First-principles data

formula	space group	system	method	remark	result	measured
Hg2Zn2S3Se	P3m1	-	SevenNet-l3i5 (machine-learned potential)	-	volume per atom 24.4 Å³/atom	-
HfCrN₂	P-6m2	-	WC	doubtful	electronic density of states near the Fermi level (within about 0.2 eV) 0.397 states/eV per atom	-
NaAg2PS4	P-42c	-	PBE+D4	-	volume per atom 22.2 Å³/atom	-
ZrTiN₂	P4/mmm	+0.5% uniaxial strain along [001]	PET-OMat-S (machine-learned potential)	-	volume per atom 11.1 Å³/atom	-
CuGaSi	P4/nmm	-	PET-MAD-S 1.6 (machine-learned potential)	-	E_form 0.12 eV/atom	-
CoNiSi	F-43m	-	PBEsol	-	electronic density of states near the Fermi level (within about 0.2 eV) 1.498 states/eV per atom; mean Fermi speed 2.035 10⁵ m/s; spin polarization around the Fermi energy -61.89 %; largest atomic spin magnetic moment 1.062 μ_B	-
RuCo₃GeSi₃	R3	+0.8% uniaxial strain along [11-20]	PBE	-	volume per atom 12.0 Å³/atom	-
ScInGa₂O₆	R3	+1.5% biaxial strain in the (0001) plane	PBEsol	-	volume per atom 11.1 Å³/atom	-
1T-PtS2	P-3m1	-	HSE06	-	calculated band gap 1.15 eV	band gap = 0.95 eV
SnSi₁₁	Cm	-	HSE06@PBE	-	calculated band gap 0.71 eV	-
Ru₅Si₃	Pbam	-0.8% biaxial strain in the (001) plane	PBEsol	-	volume per atom 12.6 Å³/atom	-
Cd₂AsI	P3m1	-	PBE+D3(BJ)	-	a-axis lattice constant 4.502 Å; c 7.560 Å; ρ 5.338 g/cm3; mean NN distance 2.683 Å	-
Sn5GeSi10	P2	+2% biaxial strain in the (100) plane	r²SCAN	-	longest Sn–neighbour distance in the first coordination sphere 2.743 Å; strain component in the direction normal to (100) -1.659 %	-
BaCaNb₂O₆	Amm2	-	SevenNet-0 (machine-learned potential)	-	volume per atom 13.9 Å³/atom	-
lanthanum oxytelluride	I4/mmm	-	SevenNet-l3i5+D3(BJ) (machine-learned potential)	-	lowest zone-center optical phonon frequency (negative if imaginary) 75.97 cm⁻¹	-
SnSi₂	Cm	+3.6% uniaxial strain along [100]	PBEsol	-	longest Si–neighbour distance in the first coordination sphere 2.602 Å; mean transverse normal strain -0.902 %	-
α-MoB2	P6/mmm	+1.5% shear strain between [0001] and [11-20]	AM05	-	electronic density of states near the Fermi level (within about 0.2 eV) 0.478 states/eV per atom; mean Fermi speed 6.584 10⁵ m/s; total energy per atom referenced to zero strain 1.025 meV/atom; shear stress 2.573 GPa	-
Co₂GaAl	P4/mmm	-	PET-MAD-S 1.6 (machine-learned potential)	without LO-TO splitting	highest phonon wavenumber at q = 0 (without LO–TO splitting) 387 cm⁻¹	-
HfZrTi2O8	Cm	-1% uniaxial strain along [010]	r²SCAN	-	longest Ti–neighbour distance in the first coordination sphere 2.038 Å; mean transverse normal strain 0.258 %	-
MoHfC2	P-3m1	-	PBEsol	-	volume per atom 11.6 Å³/atom	-
TaNbC₂	R-3m	-	SevenNet-l3i5 (machine-learned potential)	-	volume per atom 11.3 Å³/atom	-
NbWTe4	P-6m2	-	rVV10	-	electronic density of states near the Fermi level (within about 0.2 eV) 0.573 states/eV per atom; modulus of rigidity (Hill average) 23.24 GPa; Young's modulus (Voigt–Reuss–Hill average) 58.15 GPa; C11 102.6 GPa; C12 31.23 GPa; C13 16.56 GPa	-
GaAl₂As₃	P3m1	+1.2% biaxial strain in the (0001) plane	r²SCAN	-	volume per atom 23.4 Å³/atom	-
Pt₄GeSi	P-6m2	-	PBE	-	E_form -0.32 eV/atom	-
Zn₂SSe	P-4m2	+2.4% uniaxial strain along [001], other dimensions held	PBE	-	lowest zone-center optical phonon frequency (negative if imaginary) 80.00 cm⁻¹; average ε∞ 6.679; zero-frequency electronic refractive index (directional average) 2.584	-
NbTa5C6	P-3m1	-	PET-OMAD-S (machine-learned potential)	without LO-TO splitting	highest phonon wavenumber at q = 0 (without LO–TO splitting) 696 cm⁻¹	-
Pt₃Cu₃Al₂	R-3m	on the lattice of Ag3Cu3Al2	LDA	-	electronic density of states near the Fermi level (within about 0.2 eV) 0.379 states/eV per atom	-
Ta2O5	I4/mmm	-	r²SCAN	-	calculated band gap 2.15 eV	Ta2O5 (phase not stated): band gap = 3.9 eV
A15 Nb₃Sb	-	+1.6% uniaxial strain along [001]	PBEsol	doubtful	electronic density of states near the Fermi level (within about 0.2 eV) 0.473 states/eV per atom	-
Ti₄V₃N₇	C2/m	+2% uniaxial strain along [100], other dimensions held	PET-OMAD-S (machine-learned potential)	-	total energy per atom referenced to zero strain 4.711 meV/atom; axial stress under uniaxial loading (tensile positive) 8.448 GPa	-
HgZnSeTe	R3m	-	PBE	doubtful	modulus of rigidity (Hill average) 17.43 GPa; Young's modulus (Voigt–Reuss–Hill average) 46.05 GPa; C11 69.14 GPa; C12 30.84 GPa; C13 26.59 GPa; C33 78.79 GPa	-
PbTaCSn	R3m	-	LDA	doubtful: it includes the strain energy of another functional's geometry	E_form 0.36 eV/atom	-